DFT results

- tantalum palladium sulfide (Ta₂Pd₃S₈) (space group Pbam): r²SCAN (remark: without LO-TO splitting) highest zone-center phonon frequency 396 cm⁻¹
- LiSr3As2H (space group Pnma): r²SCAN (remark: without LO-TO splitting) highest zone-center phonon frequency 918 cm⁻¹
- U₂(C₂O₄)F₆·2H₂O (space group C2/c): r²SCAN+U (remark: without LO-TO splitting) highest zone-center phonon frequency 3575 cm⁻¹
- Nb2MoO6 (space group P2/c): r²SCAN+U (remark: without LO-TO splitting) highest zone-center phonon frequency 725 cm⁻¹